{"formula": "free-standing (101) slab of tetragonal (P42/nmc) HfO₂ with 6 cation layers", "case": "indexed on a 3.6 × 3.6 × 5.2 Å cell, bare, doped with 1 Nb for Hf and 1 N for O per 45 Å² cell, dopants in the second cation layer", "xc": "one-shot HSE06 on r²SCAN+rVV10 orbitals and geometries", "remark": "not checked against measurements; the doped film is only metastable", "solution energy (taking up monoclinic NbON and giving off monoclinic HfO2) [eV per Nb]": 0.385}